First-principles data

Compound  Case  Theory  Remark  Free-surface segregation energy (interstitial, bulk CuAl2 reference, solute on the CuAl2 fracture face, negative = binding) [eV]
B interstitial at the coincidence-site interface between θ-CuAl2(001) (Al-terminated) and WC-type TaN(0001) (N-terminated)  one solute atom per 1.08 nm², with TaN strained 0.1% and -3.7% to fit a 3:15 surface-cell match at 15° rotation  r²SCAN  not checked against measurements; an idealized interface, with no sites tried inside the TaN; may depend strongly on the coverage; the conductor would break within itself first; the fracture surfaces are metastable  -0.91